Computed values

compound	theory	remark	result
elementary step MoOF$_3$* + * → MoF$_3$* + O* on Mo(111)	harmonic transition-state theory on RPBE//rev-vdW-DF2	-	lg(k$_{fwd}$/s⁻¹) at 200 °C 7.2; lg(k$_{fwd}$/s⁻¹) at 300 °C 8.2; lg(k$_{fwd}$/s⁻¹) at 400 °C 8.9; lg(k$_{rev}$/s⁻¹) at 300 °C, site-normalised, unit coverages 4.0
elementary step cyclo[CH$_2$CH$_2$CH$_2$CH$_2$CH$_2$]* → cyclo[CH$_2$CH$_2$CH$_2$CH$_2$CH]* + H* on the Ru(10$\bar{1}$1) surface	harmonic transition-state theory on RPBE//rev-vdW-DF2	the reactant is unbound in this method, so this means little	lg(k$_{fwd}$/s⁻¹) at 200 °C 5.7; lg(k$_{fwd}$/s⁻¹) at 300 °C 6.8; lg(k$_{fwd}$/s⁻¹) at 400 °C 7.6